DFT results

## InPS4 (space group I-4), Mg substitutional on In
r2SCAN with HSE06 band edges results
emission width at 300 K (electron capture at charge 0): 0.51 eV

## Na2CuH3 (space group Cmce), Co substitutional on Cu
r2SCAN with HSE06 band edges results
unpaired electrons (charge +2): 0.00
unpaired electrons (charge +1): 1
unpaired electrons (charge 0): 2
unpaired electrons (charge -1): 1

## Mg2B (space group P-3m1), (10-10) surface, ending in half a plane of Mg over MgB
r2SCAN results
surface energy: 1.15 J/m²

## MgTe0.375Se0.625 (space group P63mc), random alloy
r2SCAN+rVV10 results
energy of formation: -1.28 eV per atom